Computed values

D03 Cu3Sn (at 3 gigapascals) was studied in PET-OMat-S (machine-learned potential), where its enthalpy with the Pmmn phase taken as zero equals 61.10 meV atom⁻¹.